When Li₂BH₆N [R3̄] is calculated with r²SCAN, the 15 component of the elastic stiffness tensor in Voigt notation is -0.8 GPa.
We ran r2SCAN+rVV10 on MgZnTe₂ (magnesium zinc telluride) [Pna2₁] and found that its CBM effective mass is 0.17 m₀.
We ran r2SCAN+rVV10 on I₂Cl [C2] and found that its electron effective mass me* at 2° from c is 0.67 m₀, its electron effective mass along the b axis is 0.93 m₀ and its effective electron mass at 2° to the a* axis is 6.4 m₀.
We ran r²SCAN on intermetallic Sr₂Mg₂Pd [C2/c] and found that its (ρλ)_max (worst transport axis) is 34.0 ×10⁻¹⁶ Ω m².
We ran r2SCAN+U+rVV10 on TlCaMnCl₆ (thallium calcium manganese chloride) [P3̄] and found that its mh* (ab plane) is 3.7 m₀ and its effective mass of holes in the c direction is 4.5 m₀.
We ran r2SCAN+U shifted to the HSE06 gap on Li2NiW2O8 [P-1] and found that its photon energy at which the direct absorption coefficient reaches 1 μm⁻¹ is 4.72 eV, its computed absorption edge offset above Eg is 0.07 eV, its photon energy at which the direct absorption coefficient reaches 10 μm⁻¹ is 5.05 eV, its direct optical absorption coefficient α at λ = 589 nm is 0.00 per μm and its ideal solar cell efficiency for a 0.5 μm thick absorber with direct absorption only is 0.0 %.
When FeCaTeO₆ [P3̄1c] is calculated with r2SCAN+U, the average atomic basin volume of calcium from Bader analysis is 12.4 Å^3, the average atomic basin volume of iron from Bader analysis is 6.9 Å^3, the average atomic basin volume of tellurium from Bader analysis is 8.5 Å^3 and the average atomic basin volume of oxygen from Bader analysis is 14.4 Å^3.
We ran r2SCAN+U on MgCr₂P₂O₈ [P1̄] and found that its computed energy band gap is 1.92 eV.
We ran r²SCAN on intermetallic Ca₂PtIn₃ [P6₃/mmc] and found that its number of 5d electrons per platinum atom in filled states is 9.1, its mean energy of the filled platinum 5d states measured from the Fermi level is -3.18 eV, its number of 5s electrons per indium atom in filled states is 1.2, its mean energy of the filled indium 5s states measured from the Fermi level is -5.93 eV, its number of 5p electrons per indium atom in filled states is 2.6 and its mean energy of the filled indium 5p states measured from the Fermi level is -2.84 eV.
We ran r²SCAN on Ba2Pd5Sn4 [Fmmm] and found that its volume per atom is 24.6 Å3/atom.
We ran r2SCAN+rVV10 on RbGd₂CuTe₄ (rubidium gadolinium copper telluride) [Cmcm] and found that its NN Cu–Te separation is 2.62 Å, its NN Gd–Te separation is 3.04 Å and its NN Rb–Te separation is 3.49 Å.
We ran r²SCAN on intermetallic Ba₂Zn₁₅Ga₂ [R3̄m] and found that its Ga–Ga nearest-neighbor distance is 2.59 Å, its Zn–Zn nearest-neighbor distance is 2.63 Å and its NN Ba–Ga separation is 3.23 Å.
We ran r²SCAN on Th3PuO8 [R-3m] and found that its valence band effective density of states Nv at room temperature is 5.7e+20 per cm³, its VB1–VB2 splitting in the spin channel of the VBM is 0.12 eV and its absolute energy difference between the majority- and minority-spin VBMs is 1.20 eV.
When Sc₄ON [Imma] is calculated with r²SCAN, the 44 component of the elastic stiffness tensor in Voigt notation is 90.9 GPa, the 55 component of the elastic stiffness tensor in Voigt notation is 90.2 GPa and the 66 component of the elastic stiffness tensor in Voigt notation is 34.0 GPa.
When CsNbO₃ (cesium niobium oxide) [P2₁/c] is calculated with r²SCAN, the CBM effective mass is 9.50 m₀.
When MgGa2Ge2 [P-3m1] is calculated with r²SCAN, the reflectance at 450 nm is 64 %, the reflectance at 550 nm is 59 %, the reflectance at 633 nm is 53 % and the reflectance at 650 nm is 52 %.
When intermetallic Sr₂Ru₅Ga₉ [I4/mmm] is calculated with r²SCAN, the reflectance at 450 nm is 43 %, the reflectance at 550 nm is 53 %, the reflectance at 633 nm is 50 % and the reflectance at 650 nm is 50 %.
We ran r2SCAN+U shifted to the HSE06 gap on Li2WSi2O7 [P-1] and found that its RI at 589 nm (vibration direction 23° from b) is 1.78, its refractive index at 55° from [001] at a wavelength of 589 nm is 1.85 and its real part of the refractive index at 589 nm with the electric field 41° off the a axis is 1.86.
When Hf4MoC3N2 [R-3m] is calculated with r²SCAN, the interband contribution to ε2 at 0.5 eV is 65, the interband contribution to ε2 at 0.75 eV is 37, the interband contribution to ε2 at 1 eV is 30, the interband contribution to ε2 at 1.25 eV is 32, the interband contribution to ε2 at 1.5 eV is 27 and the interband contribution to ε2 at 2 eV is 8.8.
When C14H15N3S [P-1] is calculated with HSE, the computed energy band gap is 3.55 eV.
We ran r²SCAN on intermetallic PtAuGa [Imm2] and found that its number of 5d electrons per platinum atom in filled states is 9.0, its mean energy of the filled platinum 5d states measured from the Fermi level is -3.45 eV, its number of 5d electrons per gold atom in filled states is 9.7, its mean energy of the filled gold 5d states measured from the Fermi level is -4.44 eV, its number of 4s electrons per gallium atom in filled states is 1.3 and its mean energy of the filled gallium 4s states measured from the Fermi level is -7.01 eV.
We ran r²SCAN on Ba₂ThRuO₆ (barium thorium ruthenium oxide) [C2/m] and found that its E_f is -2.82 eV atom⁻¹.
We ran r2SCAN+rVV10 on K₂Tl₂PbCl₆ (potassium thallium lead chloride) [C2/m] and found that its NN Pb–Cl separation is 2.90 Å, its NN K–Cl separation is 3.08 Å and its NN Tl–Cl separation is 3.17 Å.
When Na₂CoSe₂O₈ [P1̄] is calculated with r2SCAN+U, the E_f is -1.29 eV atom⁻¹.